Simulation summary

At the optB86b-vdW on r2SCAN geometries level, Sb on Si's site in RhSi (Pnma) (rich limits set by the pure elements or spontaneous vacancies, ignoring other compounds) (remark: not checked against measurements) shows a solution energy (Rh-rich, Sb from bulk Sb) of -0.20 eV and a solution energy (Si-rich, Sb from bulk Sb) of 1.37 eV. According to RPBE//r2SCAN+rVV10, the reaction SiH3* → SiH2* + H* (further dissociation; following SiH3(NiPr2) → SiH3* + NiPr2*; the grafted Si is bonded to one O of the surface) on bare ($\bar{1}$11) surface of monoclinic HfO$_2$ (1.31 nm² cell) (remark: not checked against measurements) has a reaction energy of 0.96 eV and a reaction energy (to the product, at the best site found) of -0.20 eV. At the RPBE//rev-vdW-DF2 level, the reaction dmap* → CH3N(CH3)CH2C(CH3)O* + H* on Al-terminated NiAl(100) (dmap: 1-dimethylamino-2-propoxide) (remark: not checked against measurements) shows a reaction energy (each species adsorbed separately) of -0.16 eV. According to HSE06 on r2SCAN geometries, a Ga atom (bonded to 5 O; to 4 O without the defect; 2.94 Å from the defect) at an O vacancy (charge +2; the missing O was bonded to 3 Ga; nearest metals Ga at 2.4 Å, Ga at 2.8 Å, Ga at 2.9 Å, Ga at 3.2 Å and Ga at 3.3 Å) in amorphous In-Ga-Zn oxide (In:Ga:Zn = 1:4:1) (remark: such values missed their lab check; a learned potential made the glass; includes a lasting rearrangement of the glass) has a quadrupole coupling C_Q of ⁷¹Ga of -33.5 MHz. At the LAK on r2SCAN geometries level, an In atom (bonded to 6 O at 2.10 to 2.32 Å) in In-Ga-Zn oxide (amorphous, 1:2:1 metal atomic ratio) (defect-free, quenched sample 5) (remark: such values missed their lab check, which had only other elements; a learned potential made the glass) shows a quadrupole coupling C_Q of ¹¹⁵In of 228 MHz. At the rev-vdW-DF2 level, an ordered monolayer of the carboxylic acid C8H8O2 (R-COOH → RCOO* + ½ H2, R = benzyl) on clean rhodium (111) surface (3.22 molecules per nm², 1 per cell) (remark: this kind of calculation missed its lab check; such tilts were far too large) shows a tilt of the tails from the surface normal of 74 degrees. According to RPBE//rev-vdW-DF2, the reaction SiH2Cl2* → SiHCl2* + H* on Ni/Si-terminated NiSi(111) precovered with 6.9 Cl per nm² (1.16 nm² cell) (remark: the layer rearranges into a higher form than its reference, and a lower one may exist) has a reverse activation barrier from the separately adsorbed products of 0.45 eV. At the transition-state theory on HSE06-D3(BJ)//r2SCAN+rVV10 level, the etch step (*Ge)2(*GeH)Si(OH) + H2O(g) → (*Ge)2Si(OH)2 + *GeH2 (H2O breaking the Si-Ge dimer bond) on hydrogen-passivated Si$_{0.5}$Ge$_{0.5}$(100)-2×1 surface with a single H bonded to every dimer atom (at the Si that starts bonded to O at 1.66, Ge at 2.39, Ge at 2.39 and Ge at 2.46 Å, whose 2.46 Å bond breaks, 1.22 nm² cell) (remark: r2SCAN+rVV10 missed its lab check on barriers; one random arrangement of the alloy) shows a log10 of the rate constant of crossing the barrier in s⁻¹ (from the adsorbed state, 25 °C) of -9.5, a log10 of the rate constant of crossing the barrier in s⁻¹ (from the adsorbed state, 250 °C) of -0.4 and a log10 of the rate constant of crossing the barrier in s⁻¹ (from the adsorbed state, 600 °C) of 4.5. According to BEEF-vdW on rev-vdW-DF2 geometries, an ordered monolayer of the sulfonic acid C18H38O3S (R-SO3H → RSO3* + H*, R = octadecyl, H* on a surface anion) on pristine (110) surface of rutile SnO$_2$ (2.33 molecules per nm², 1 per cell) (remark: this kind of calculation missed its lab check; sensitive to the slab's thickness; such changes were mostly too negative) has a change in work function on coating (the step in the vacuum level, with no band bending) of -1.14 eV. At the DD-PBE0 on HSE06 geometries level, Nb on Ga's site in zinc-blende GaP (F-43m) (charge +1, spin 1/2, about D2d symmetry, nucleus: Ga with 4 P at 2.35 to 2.38 Å, 3.91 Å from the atom with the most spin, mean of 8 alike) (remark: the isotropic part lacks core polarization) shows an isotropic ⁶⁹Ga hyperfine coupling a of 92.4 MHz and an axial ⁶⁹Ga hyperfine coupling b (A∥ = a + 2b) of 4.44 MHz. At the ωB97M-V/SMD//B3LYP-D4 with no outer waters level, [Pb(SO$_4$)$_2$(H$_2$O)$_3$]²⁻ dissolved in water (roughly square pyramidal, singlet, ligand bound by 2 sulfuryl O; ligand, in any protonation state: sulfate) shows a lowest Wiberg bond order from Pb to the ligand's sulfuryl O of 0.28, a highest Wiberg bond order from Pb to the ligand's sulfuryl O of 0.29, a lowest Wiberg bond order from Pb to water of 0.19 and a highest Wiberg bond order from Pb to water of 0.30. According to r²SCAN, Zn-doped polar orthorhombic ZrO$_2$ (Pca2₁) with Zn on 3.12% of cation sites and charge-compensating vacancies on 1.56% of O sites ((001) film at +2% biaxial strain, one quasi-random Zr31ZnO63 cell, uniform polarization reversal through the tetragonal structure) (remark: not checked against measurements; the tetragonal structure is no minimum here, so the path may pass by others) has an energy of the reversed state relative to the start, with the dopants left in place of 7.2 meV per formula unit and a spontaneous polarization (half the charge switched along c) of 38.2 μC/cm². At the HSE level, Si on Al's site in alpha-Al2O3 (R-3c) (net spin 1 μB at charge 0 and 0 μB at charge -1, in a metastable form at charge 0) (remark: it has rearranged away from the named sites; one charge is never the lowest (negative U); such barriers missed their lab check, and real ones can be far lower) shows a classical capture barrier from the configuration-coordinate curves (electron capture at charge 0) of 0.03 eV, a Marcus capture barrier (electron capture at charge 0) of 0.02 eV and a Marcus capture barrier (hole capture at charge -1) of 1.76 eV. According to r²SCAN, an O atom (bonded to 1 In, 2 Ga and 1 Zn; 3.59 Å from the defect) at interstitial H (charge -1; as H on metal; nearest metals Ga at 1.7 Å, Zn at 1.7 Å, Zn at 2.7 Å, Ga at 3.3 Å and Ga at 3.3 Å) in amorphous InGaZnO4 (remark: such values missed their lab check; a learned potential made the glass; usually not the lowest form at this charge; includes a lasting rearrangement of the glass) has a quadrupole coupling C_Q of ¹⁷O of 2.73 MHz and a field-gradient asymmetry η of 0.78. At the r2SCAN+rVV10 level, a single Bi adatom on Al(111) shows a distance to the nearest Al atom (at the easiest hop's saddle) of 2.73 Å, a height above the clean surface's outermost atom (at the easiest hop's saddle) of 2.19 Å and a magnitude of its Hirshfeld spin moment (at the easiest hop's saddle) of 0.00 μB. At the harmonic transition-state theory on rev-vdW-DF2 level, the loss of one O atom from adsorbed HCHO to the Mo(110) surface, leaving CH$_2$* and O*, at a CO precoverage of 12.5 per nm² (1.12 nm² cell) (remark: this method missed its lab check on clean surfaces' barriers) shows a log10 of the forward rate constant in s⁻¹ (200 °C) of 4.2, a log10 of the forward rate constant in s⁻¹ (300 °C) of 5.9, a log10 of the forward rate constant in s⁻¹ (400 °C) of 7.0 and a log10 of the backward rate constant in s⁻¹ (300 °C, per site at unit coverages) of -6.5.